DFT results

At the DFT (LDA) level, antipolar orthorhombic (Pbca) Hf0.5Zr0.5O2 doped with 6.25 cat.% Ga, charge-compensated by oxygen vacancies on 1.56% of the O sites (on a (001) polar-phase template at +3% epitaxial strain, in its own energetically favored orientation, one Hf15Zr15Ga2O63 quasirandom configuration) (remark: not checked against measurements) shows a smallest pseudocubic lattice constant of 4.835 Å, an intermediate pseudocubic lattice parameter of 5.135 Å and a length of the longest pseudocubic cell edge of 5.341 Å.
According to r2SCAN on HSE06 geometries, Zr on Si's site next to a vacancy of O in α-quartz SiO2 (P3221) (charge +1, spin 1/2, about C1 symmetry) (remark: this charge is never the stable one) has an integrated spin density summed over all O sites of 0.27 electrons, an integrated spin density summed over all Si sites of 0.45 electrons and an integrated spin density summed over all Zr sites of 0.28 electrons.